aqueous Ge–Ge hydrolysis of the germanium model cluster GeH(OH)2–GeH3, neat H₂O, 3 added explicit H₂O, associative route other than the lowest-lying one located; ωB97M-V/SMD//B3LYP-D4 (remark: this method missed its lab check; ωB97M-V's barriers for Ge and SiGe are far above those from measured etch rates); activation free energy at 25 °C (largest rise from the reactants or any earlier minimum): 147.6 kJ mol⁻¹
reaction in which H2O2 oxidizes the Si-Si bond of the silicon model cluster SiH2F-SiH3 in water, explicit solvation by 3 extra waters, 1 molar etchant, oxidation in more than one elementary step; PBE0-D3(BJ)/SMD//B3LYP-D4 (remark: this method missed its lab check); activation free energy at 25 °C (largest rise from the reactants or any earlier minimum): 75.2 kJ mol⁻¹; log10 of the pseudo-first-order Eyring rate constant per bond in s⁻¹ at 25 °C and 1 mol/L etchant: -0.4
wet-etch step in which NH3 in water breaks the In-O bond of the In2O3 cluster model In(OH)2(H2O)-OIn(OH)2(H2O), 3 extra explicit H2O, [etchant] = 1 M, incoming ligand coordinates to the metal first; ωB97M-V/C-PCM//B3LYP-D4 (remark: this method missed its lab check; the metal has fewer neighbors than in many solids, so may react far more easily than its film; the metal may hold too few waters; ωB97M-V's barriers on metals are below measured ones; forms with a further bridge, which can be much lower, were left out); activation free energy at 25 °C (largest rise from the reactants or any earlier minimum): 47.8 kJ mol⁻¹; log10 of the pseudo-first-order Eyring rate constant per bond in s⁻¹ at 25 °C and 1 mol/L etchant: 4.4
Si–H bond scission by OH⁻(aq) in the SiGeSn model cluster Si(SiH3)(SnH3)(OH)–H, 3 additional explicit water molecules, 1 M etchant, associative pathway, not the lowest path found; r2SCAN-D4/SMD//B3LYP-D4 (remark: this method missed its lab check); activation free energy at 25 °C (largest rise from the reactants or any earlier minimum): 53.7 kJ mol⁻¹
GeH2(OH)–TeGeH3 + H2O (aqueous Ge–Te cleavage, GeTe cluster model), neat H₂O, direct path not via an adduct, 3 added explicit H₂O; LC-ωPBE-D3(BJ)/SMD//B3LYP-D4 (remark: this method missed its lab check); activation free energy at 25 °C (largest rise from the reactants or any earlier minimum): 66.4 kJ mol⁻¹; lg(k/s⁻¹) per bond from Eyring theory in pure H2O at 25 °C: 1.2
wet-etch reaction in which liquid water breaks the Si-Si bond of silicon modeled as a Si(SiH3)3-SiH3 cluster, neat H₂O, direct path not via an adduct, 3 added explicit H₂O; ωB97M-V/SMD//B3LYP-D4 (remark: this method missed its lab check); activation free energy at 25 °C (largest rise from the reactants or any earlier minimum): 155.4 kJ mol⁻¹; lg(k/s⁻¹) per bond from Eyring theory in pure H2O at 25 °C: -14.4
aqueous cleavage of the Si-Si bond of SiH(OH)-SiH2 in the ring SiH(OH)(SiH2)3 (a cluster model of amorphous silicon) by F⁻, associative attack at 1 molar etchant, with 3 more water molecules included explicitly; PBE0-D3(BJ)/SMD//B3LYP-D4 (remark: this method missed its lab check); activation free energy at 25 °C (largest rise from the reactants or any earlier minimum): 41.8 kJ mol⁻¹; log10 of the pseudo-first-order Eyring rate constant per bond in s⁻¹ at 25 °C and 1 mol/L etchant: 5.5
aqueous oxidation of the Si-Si bond of SiH-Si across the dimer of a nine-atom cage cut from Si(100) and capped with H (a cluster model of silicon) by H2O2, explicit solvation by 3 extra waters, 1 molar etchant, oxidation in more than one elementary step; r2SCAN-D4/SMD//B3LYP-D4 (remark: this method missed its lab check); activation free energy at 25 °C (largest rise from the reactants or any earlier minimum): 93.2 kJ mol⁻¹; log10 of the pseudo-first-order Eyring rate constant per bond in s⁻¹ at 25 °C and 1 mol/L etchant: -3.5